r2SCAN+SOC run on trigonal HfZrBiSb (space group #164) finished: density of states within about 0.4 eV of the Fermi level = 0.388 states/eV per atom
PET-OMat-S (machine-learned potential) run on trigonal CsScCdCl6 (space group #149), (11-20) slab, 13.3-Å-thick slab finished: surface energy = 0.1 J/m²
GAM run on VZn3Ga3 (space group R-3m) finished: energy of formation = -0.1 eV per atom
SOGGA run on Mg2InN (space group R-3m), neutral Mg-on-In antisite, 28-atom cell, from the pure elements (remark: doubtful: it includes the strain energy of another functional's geometry) finished: defect formation energy = 0.2 eV
r2SCAN+D3(BJ) run on monoclinic TaMoS3Se (space group #8), 2D sheet, 3 layers thick finished: density of states within about 0.2 eV of the Fermi level = 0.476 states/eV per atom
HSE run on BaCoSe2O8 (space group R-3) finished: calculated widest gap near the Fermi level = 4.376 eV, calculated gap between filled and empty levels = 4.376 eV, largest spin moment on one atom = 2.733 μB
GGA-PBEsol run on Pt4Ag, (101) film, about 10 Å thick ({531} on the underlying cubic axes), with Pd for the outermost Pt finished: mean distance to the nearest neighbour = 2.666 Å, height between the outermost atoms = 8.931 Å, distance from a replaced site to the nearest atom of the rest of the film = 2.634 Å
SevenNet-l3i5 (machine-learned potential) run on monoclinic Mn6Sn2CN (space group #12) finished: shear modulus (Hill average) = 68.04 GPa, Young's modulus (Hill average) = 180.9 GPa, highest zone-centre vibration of the computed cell = 675.8 cm⁻¹, energy of mixing from Mn3SnN and Mn3SnC in the Cmcm structure = -9.622 meV/atom, Poisson's ratio (Hill average) = 0.330, longitudinal speed of sound in a polycrystal = 5.786 km/s
GGA-PBEsol run on tetragonal silver aluminum selenide (space group #115), neutral V_Se center, relative to the pure elements, supercell of 32 atoms finished: defect formation energy = 2.1 eV
MACE-MPA-0 (machine-learned potential) run on tetragonal Pt2NiZn (space group #139) finished: volume = 14 Å³ per atom
r²SCAN run on RhPtCuAl (space group F-43m) finished: density of states within about 0.4 eV of the Fermi level = 0.388 states/eV per atom
PET-OMat-S (machine-learned potential) run on Co7Pd2Ni5 (space group P3m1) finished: bulk modulus = 184 GPa
BEEF-vdW run on rhombohedral AuSn2Sb (space group #160) (remark: doubtful: it includes the strain energy of another functional's geometry) finished: energy of formation = 0.0 eV per atom
r2SCAN+SOC run on tetragonal MgWPd6 (space group #123), neutral V_Pd center (next to 2 Mg, 8 Pd and 2 W), supercell size: 32 atoms finished: density of states within about 0.4 eV of the Fermi level = 0.445 states/eV per atom
GGA-PBEsol run on ScZr8, (10-10) film, about 7 Å thick ({11-20} on the underlying hexagonal axes), with Ti for the outermost Zr finished: density of states within about 0.2 eV of the Fermi level = 1.605 states/eV per atom, spin polarisation near the Fermi level = 13.95 %, largest spin moment on one atom = 1.119 μB
r²SCAN run on cubic RuCo2Al (space group #225) finished: lowest optical phonon at the zone centre (negative if imaginary) = 212.8 cm⁻¹
GGA-PBEsol run on La3GeN (space group P4/mbm), (100) surface, 7.0 Å film finished: work function = 2.5 eV
r2SCAN+SOC run on Te (space group Pm-3m), (001) surface, 13.0 Å film (remark: doubtful: it includes the strain energy of another functional's geometry) finished: surface energy = 0.2 J/m²
r²SCAN run on tetragonal AgCuIn2S4 (space group #121), (100) slab, 14.1-Å-thick slab finished: ionization potential = 6.0 eV
GGA-PBEsol run on monoclinic FrVTe2 (space group #15) (remark: doubtful: the moment doesn't fit the electron count, so bands are partly filled on this k-mesh) finished: density of states within about 0.4 eV of the Fermi level = 0.706 states/eV per atom, spin polarisation near the Fermi level = -1.44 %, largest spin moment on one atom = 0.532 μB
r²SCAN run on D03-ordered triiron aluminide, Ru_Fe center (next to 8 Fe), 1 in every 24 substituted finished: substitution energy = 0.2 eV
SOGGA run on trigonal Ta2WMoN4 (space group #156), O_N center (next to 6 Ta), 1 in every 16 substituted finished: density of states within about 0.4 eV of the Fermi level = 0.308 states/eV per atom
GGA-PBEsol run on triclinic TiNb2Mo6 (space group #2) finished: elastic Debye temperature = 415.7 K
rVV10 run on rhombohedral HfSeH2 (space group #166), 2D sheet, 2 layers thick finished: hole mass (harmonic mean over directions) = 0.440 m_e
r²SCAN run on orthorhombic BaYAgSSe2 (space group #63) finished: hole mass (harmonic mean over directions) = 0.477 m_e
optB88-vdW run on trigonal SbS (space group #164), Si_Sb center (site 2 of 3), 1 in every 24 substituted finished: net spin moment of the cell = 1.007 μB, largest spin moment on one atom = 0.341 μB
LDA run on monoclinic ordered Sn0.5Ge0.5O2 (space group #12), (001) slab, 7.4-Å-thick slab (remark: doubtful: it includes the strain energy of another functional's geometry) finished: surface energy = 0.7 J/m²
HSE run on cubic Mg2RhAu (space group #225), (110) slab, 8.9-Å-thick slab (remark: doubtful: it includes the strain energy of another functional's geometry) finished: surface energy = 1.2 J/m²
r²SCAN run on PtHg (space group P4/mmm), (110) surface, 12.6 Å film (remark: doubtful) finished: density of states within about 0.2 eV of the Fermi level = 0.337 states/eV per atom
MACE-MPA-0 (machine-learned potential) run on tetragonal Ru2Co2CuAl5 (space group #123), (110) slab, 6.3-Å-thick slab finished: surface energy = 1.9 J/m²
optB88-vdW run on hexagonal TaMoN2 (space group #187) finished: calculated band gap = 0.0 eV
r²SCAN run on orthorhombic Sc5AgSe4S4 (space group #44) finished: volume = 24 Å³ per atom